First-principles data

formula  method  remark  intrinsic activation energy of the surface step, from the adsorbed reactant [eV]
the reaction OCHC(C)CHO* → CCCHO* + HCO* on Ir(100)  r2SCAN+rVV10//rev-vdW-DF2  the same calculation in rev-vdW-DF2 missed its lab check  0.88